1. sodium niobium oxide (Pnma): r2SCAN density ρ 4.65 g cm⁻³, decomposition energy ΔE_d (compound minus competing phases) 7 meV/atom, cohesive energy of the solid 5.94 eV per atom [experiment: NaNbO3 (lueshite, Pbcm): density = 4.575 g/cm³ (X-ray density)]
2. CsHoF4 (P4/mmm): r2SCAN+rVV10 density ρ 4.84 g cm⁻³, decomposition energy ΔE_d (compound minus competing phases) 94 meV/atom